Computed values

InVTe2Se2 (P-6m2) | PBE | density of states within about 0.2 eV of the Fermi level: 0.644 states/eV per atom | spin polarisation near the Fermi level: -12.23 % | largest spin moment on one atom: 1.078 μB
GePd2Si (Pmn2_1, orthorhombic) | PBEsol | density of states within about 0.2 eV of the Fermi level: 0.306 states/eV per atom
AlB2-type vanadium diboride (P6/mmm, hexagonal) | BLYP | density of states within about 0.2 eV of the Fermi level: 0.458 states/eV per atom | mean Fermi velocity: 4.456 10⁵ m/s
C2CrMo (P6_3/mmc, hexagonal), -3% biaxial strain in the (0001) plane | PBEsol (remark: doubtful: the average over energy may be far from the value at the Fermi level itself, and can even change the other way) | density of states within about 0.2 eV of the Fermi level: 0.305 states/eV per atom
CPV2 (P6_3/mmc, hexagonal), on the lattice of Nb2CP | LAK | density of states within about 0.2 eV of the Fermi level: 0.606 states/eV per atom
Fe4Co3Pd (Im-3m) | r²SCAN+rVV10 | density of states within about 0.2 eV of the Fermi level: 0.688 states/eV per atom | spin polarisation near the Fermi level: -60.71 % | largest spin moment on one atom: 3.160 μB
NaAlSi (P4/nmm), +2.25% biaxial strain in the (001) plane, other dimensions held | PBEsol | density of states within about 0.2 eV of the Fermi level: 0.138 states/eV per atom | energy relative to the unstrained cell: 6.332 meV/atom | mean in-plane stress, positive in tension: 2.408 GPa
NbSe2Te2W (P3m1, trigonal), -3% biaxial strain in the (0001) plane | rev-vdW-DF2 | density of states within about 0.2 eV of the Fermi level: 0.717 states/eV per atom | energy relative to the unstrained cell: 24.99 meV/atom | mean in-plane stress, positive in tension: -5.473 GPa